Simulation summary

| Formula | Space group | Case | Theory | Remark | log₁₀(N_vac/N_host) for a trapped F fraction of 0.5 at T = 100 °C | log₁₀(N_vac/N_host) for a trapped F fraction of 0.5 at T = 400 °C | log₁₀(N_vac/N_host) for a trapped F fraction of 0.5 at T = 800 °C |
|---|---|---|---|---|---|---|---|
| AlMo3 | #223 | F bound to the Mo vacancy | r2SCAN+rVV10 on rescaled r2SCAN geometries | not checked against measurements | -44.3 | -24.9 | -15.9 |